compound; space group; theory; remark; result
Al₄Ni₃Co; Im-3m; DFT-PBE; doubtful: it includes the strain energy of another functional's geometry; energy relative to the composition-weighted average of CoAl and NiAl in their Pm-3m forms 13.63 meV atom⁻¹
Al₂NiCo; P4/mmm; DFT (LDA); doubtful; "energy relative to the composition-weighted average of CoAl and NiAl in their Pm-3m forms 20.08 meV atom⁻¹; VRH shear modulus G 76.36 GPa; E_Hill 202.7 GPa; isotropic Poisson ratio (VRH) 0.327; longitudinal wave velocity of the polycrystalline aggregate 6.800 km s⁻¹; v_t (polycrystal) 3.445 km s⁻¹"